r²SCAN gives P on the S site neighboring Re on the Mo site in molybdenite (molybdenum disulphide) [P6_3/mmc] (2H polytype, at the measured lattice, charge 0) (remark: such values missed their lab check, which had only other elements) an initial-state Mo 3d binding-energy shift from the perfect crystal (mean over 2 atoms 4.1 Å from the defect's centre) of 0.10 eV.